{"compound": "tetragonal Y15Bi4Mg5AsSe15", "space_group": "P4/mmm", "method": "r²SCAN+rVV10", "density [g/cm^3]": 5.85, "ΔE vs. competing phases [meV/atom]": 133, "cohesive energy of the solid [eV per atom]": 4.80, "DOS at EF [per eV per atom]": 0.33}
{"compound": "hexagonal Li2PdPt", "space_group": "P-6m2", "method": "DFT (r2SCAN)", "density [g/cm^3]": 9.60, "ΔE vs. competing phases [meV/atom]": 2, "cohesive energy of the solid [eV per atom]": 3.76, "DOS at EF [per eV per atom]": 0.29}